[r2SCAN] Al at a Σ = 11 (332)[11̄0] symmetric tilt GB in body-centred cubic Mo, replacing molybdenum 3.8 Å from the grain-boundary plane, one solute atom for every 0.93 nm² (remark: this method missed its lab check): E_seg vs. substitutional solute in bulk Mo (E_seg < 0: segregation favored) = 0.07 eV